PtNbGe (space group #62), r2SCAN-optimized geometry with lattice parameters b < a < c; DFT (r2SCAN); ballistic conductance per area (across the (111) plane): 0.357 ×10¹⁵ S/m²
Pt2ScSi (space group #63), r2SCAN-relaxed structure, a < c < b; DFT (PBEsol); ballistic conductance per area (across the (111) plane): 0.417 ×10¹⁵ S/m²
Sn2Y (space group #63), structure optimized with r2SCAN, axes chosen so that b > a > c; hybrid DFT (HSE06); ballistic conductance per area (across the (001) plane): 0.548 ×10¹⁵ S/m²; ballistic conductance per area (across the (100) plane): 0.451 ×10¹⁵ S/m²; ballistic conductance per area (across the (010) plane): 0.374 ×10¹⁵ S/m²; ballistic conductance per area (across the (110) plane): 0.448 ×10¹⁵ S/m²; ballistic conductance per area (across the (101) plane): 0.486 ×10¹⁵ S/m²; ballistic conductance per area (across the (011) plane): 0.548 ×10¹⁵ S/m²
CuBe (space group Pm-3m), r2SCAN structure; DFT (PBEsol); ballistic conductance per area (across the (001) plane): 1.14 ×10¹⁵ S/m²; ballistic conductance per area (across the (110) plane): 1.16 ×10¹⁵ S/m²; ballistic conductance per area (across the (111) plane): 1.22 ×10¹⁵ S/m²
D019 YAl3 (space group #194), structure optimized with r2SCAN; LAK; ballistic conductance per area (across the (0001) plane): 0.565 ×10¹⁵ S/m²; ballistic conductance per area (across the (10-10) plane): 0.316 ×10¹⁵ S/m²; ballistic conductance per area (across the (11-20) plane): 0.325 ×10¹⁵ S/m²; ballistic conductance per area (across the (10-11) plane): 0.487 ×10¹⁵ S/m²
HfBi2 (space group Pnnm), r2SCAN structure, axes c < a < b; hybrid DFT (HSE06) (remark: without dispersion, so weakly bound layers or chains may lie too far apart); ballistic conductance per area (across the (001) plane): 0.106 ×10¹⁵ S/m²; ballistic conductance per area (across the (100) plane): 0.0700 ×10¹⁵ S/m²; ballistic conductance per area (across the (010) plane): 0.109 ×10¹⁵ S/m²; ballistic conductance per area (across the (110) plane): 0.0822 ×10¹⁵ S/m²; ballistic conductance per area (across the (101) plane): 0.102 ×10¹⁵ S/m²; ballistic conductance per area (across the (011) plane): 0.107 ×10¹⁵ S/m²
Pd3LaS4 (space group #223), structure optimized with r2SCAN; LAK; ballistic conductance per area (across the (001) plane): 0.229 ×10¹⁵ S/m²; ballistic conductance per area (across the (110) plane): 0.255 ×10¹⁵ S/m²; ballistic conductance per area (across the (111) plane): 0.269 ×10¹⁵ S/m²
SnCdNa2 (space group #194), structure optimized with r2SCAN; r2SCAN + spin-orbit coupling (remark: its Fermi surface is small, so slight doping could change this greatly); ballistic conductance per area (across the (0001) plane): 0.0136 ×10¹⁵ S/m²; ballistic conductance per area (across the (10-10) plane): 0.0393 ×10¹⁵ S/m²; ballistic conductance per area (across the (11-20) plane): 0.0395 ×10¹⁵ S/m²; ballistic conductance per area (across the (10-11) plane): 0.0369 ×10¹⁵ S/m²